Q: What does hybrid DFT (HSE06) give for the (110) surface of FeN4 [P-1] (5.3 Å film)?
A: The ionization potential (IP) is 5.73 eV.

Task: estimate the DFT (r2SCAN) result for a (0001)-oriented AmCl$_3$ surface [P6$_3$/m] (8.2 Å thin film).
Answer: ionization potential (IP) 6.26 eV

Q: What does DFT-PBEsol give for a (010)-oriented Fe$_2$P$_2$O$_7$ surface [P2$_1$/c] (4.9 Å thin film)?
A: The ionization potential (IP) is 4.86 eV.

Q: What does hybrid DFT (HSE06) give for a (110)-oriented KHgTlTe surface [F-43m] (8.5 Å thin film) (remark: doubtful: the cells may differ in a second way, such as a distortion that only some of them made, so their differences needn't come from the stated change)?
A: The ionization potential (IP) is 4.19 eV.

Q: What does DFT (r2SCAN) give for a (11-20)-oriented KRhSe$_2$ surface [R-3m] (7.7 Å thin film)?
A: The ionization potential (IP) is 3.79 eV.

Q: What does WC give for a (110)-oriented Zn$_2$SeTe surface [I-42d] (18.6 Å thin film)?
A: The ionization potential (IP) is 5.40 eV.

Task: estimate the DFT (r2SCAN) result for a (010)-oriented Mg$_3$S$_2$Se surface [Cc] (12.2 Å thin film).
Answer: ionization potential (IP) 6.55 eV

Task: estimate the DFT-PBEsol result for a (100)-oriented AgHg$_2$AlS$_4$ surface [I-42m] (11.5 Å thin film).
Answer: ionization potential (IP) 6.35 eV